According to LDA, BaSrZnMoO6 [R-3m] (2 + 2 superlattice) (remark: doubtful) has a hole conductivity effective mass (directional harmonic mean) of 0.709 mₑ.

At the PBE level, Sc2CdHgIn2C4 [P-4m2] (1 + 1 superlattice) (remark: doubtful: the gap is so narrow that the bands may be inverted) shows a hole conductivity effective mass (directional harmonic mean) of 0.888 mₑ.

At the GLLB-SC level, Sn4SSe2Te [Pm] shows a hole conductivity effective mass (directional harmonic mean) of 0.416 mₑ.

According to LDA, PdBrCl [P2/c] (2 + 2 superlattice) (remark: doubtful: the gap is so narrow that the bands may be inverted) has a hole conductivity effective mass (directional harmonic mean) of 1.429 mₑ.

At the PBEsol level, ordered Al0.5Ga0.5P [P-4m2] (2 + 2 superlattice) shows a hole conductivity effective mass (directional harmonic mean) of 0.272 mₑ.

At the PBE+D3(BJ) level, GeS2 [Ibam] shows a hole conductivity effective mass (directional harmonic mean) of 1.722 mₑ.

At the PBEsol level, YTlOSe [Pmm2] shows a hole conductivity effective mass (directional harmonic mean) of 0.502 mₑ.

At the r2SCAN level, InI [Cmcm] shows a hole conductivity effective mass (directional harmonic mean) of 0.272 mₑ.

According to PBE+D3(BJ), WMoSeSTe2 [P3m1] (2 + 2 superlattice) (remark: doubtful: the gap is so narrow that the bands may be inverted) has a hole conductivity effective mass (directional harmonic mean) of 1.089 mₑ.

At the LDA level, CaBrCl [P21212] (2 + 2 superlattice) shows a hole conductivity effective mass (directional harmonic mean) of 1.083 mₑ.

At the LDA level, CsRbSnCl6 [R-3m] (2 + 2 superlattice) (remark: doubtful) shows a hole conductivity effective mass (directional harmonic mean) of 1.510 mₑ.

According to PBEsol, Ba2F2IBr [P21/m] (2 + 2 superlattice) (remark: doubtful) has a hole conductivity effective mass (directional harmonic mean) of 1.258 mₑ.

According to PBE+D3, ordered ZnTe0.5Se0.5 [P3m1] has a hole conductivity effective mass (directional harmonic mean) of 0.213 mₑ.

At the r2SCAN level, LaScAg2O4 [P2/c] (2 + 2 superlattice) (remark: doubtful) shows a hole conductivity effective mass (directional harmonic mean) of 1.561 mₑ.

At the PBEsol level, Zn4S2TeSe [I-42m] shows a hole conductivity effective mass (directional harmonic mean) of 0.260 mₑ.

According to r²SCAN+rVV10, SrCaNCl [R3m] (remark: doubtful) has a hole conductivity effective mass (directional harmonic mean) of 2.740 mₑ.

At the PBE level, InAlGaN3 [Pmm2] (2 + 2 superlattice) shows a hole conductivity effective mass (directional harmonic mean) of 0.379 mₑ.

At the PBEsol level, Cs2CdPbBr3Cl3 [R-3m] (2 + 2 superlattice) shows a hole conductivity effective mass (directional harmonic mean) of 0.553 mₑ.

According to r2SCAN, KGeSb [P63mc] has a hole conductivity effective mass (directional harmonic mean) of 0.288 mₑ, a Voigt–Reuss–Hill shear modulus of 18.70 GPa, a VRH Young's modulus of 46.13 GPa, an elastic stiffness c11 of 61.62 GPa, an elastic stiffness c12 of 17.64 GPa and an elastic stiffness c13 of 14.71 GPa.

At the GLLB-SC level, Mg2PI [R3m] (remark: doubtful) shows a hole conductivity effective mass (directional harmonic mean) of 0.586 mₑ.

According to PBEsol, Li2SrTaNbO7 [I4mm] (1 + 1 superlattice) has a hole conductivity effective mass (directional harmonic mean) of 1.553 mₑ.

At the GLLB-SC level, ZrSnSSe3 [P3m1] (1 + 1 superlattice) shows a hole conductivity effective mass (directional harmonic mean) of 0.584 mₑ.

According to r2SCAN, CsLuS2 [R-3m] has a hole conductivity effective mass (directional harmonic mean) of 0.548 mₑ.

According to PBE, MgCdO2 [Cm] (remark: doubtful) has a hole conductivity effective mass (directional harmonic mean) of 0.765 mₑ.